We ran GLLB-SC on rhombohedral aluminum carbide in R-3m, rhombohedral (+0.8% biaxial strain in the (0001) plane) (remark: doubtful) and found that its mean electron effective mass is 0.38 electron masses.

When ZrTiO4 (zirconium titanate) in P2_1/m, monoclinic is calculated with DFT (PBEsol), the mean electron effective mass is 1.24 electron masses.

We ran r2SCAN meta-GGA on ZnCdW2O8 in P2 (+1.6% uniaxial strain along [100], other dimensions held) (remark: doubtful) and found that its mean electron effective mass is 1.92 electron masses.

When MoW3SSe7 in P3m1, trigonal (-1% biaxial strain in the (0001) plane) is calculated with r2SCAN+rVV10, the mean electron effective mass is 0.48 electron masses.

We ran DFT (PBE) on AlRbSiO4 in P6_3, hexagonal (on the lattice of KAlSiO4) and found that its mean electron effective mass is 0.46 electron masses.

We ran PBE+D3(BJ) on Al3P2As in P3m1, trigonal and found that its mean electron effective mass is 0.33 electron masses.

When a sheet of Pt3SSe5 is calculated with DFT (PBEsol), the mean electron effective mass is 0.32 electron masses.

We ran WC on rock-salt AgBr in Fm-3m (+0.5% biaxial strain in the (111) plane) and found that its mean electron effective mass is 0.18 electron masses. In experiments on unstrained AgBr (Fm-3m), the electron mass is 0.29 m_e.